{"compound": "tetragonal Cu2Nb", "space_group": "I4/mmm", "system": "on the lattice of NbNi2", "method": "vdW-DF3-opt1", "average DOS within approximately ±0.2 eV of the Fermi level [states/eV per atom]": 0.675, "⟨vF⟩ [10⁵ m/s]": 3.692}
{"compound": "orthorhombic Cu5Mo", "space_group": "Cmmm", "system": "on the lattice of MoNi5", "method": "HSEsol", "average DOS within approximately ±0.2 eV of the Fermi level [states/eV per atom]": 0.473}